DFT results

A neutral Sb vacancy in Al1 In1 Sb2 (P-4m2) (32 atoms per supercell) was studied in r2SCAN, where its mean outward displacement of first-shell atoms from the defect site equals -0.139 Å and its displacement d_max of the most displaced host atom equals 0.695 Å. The (100) surface of matlockite-type SrFBr (P4/nmm) (8.3 Å film) was studied in rVV10, where its IP equals 6.02 eV.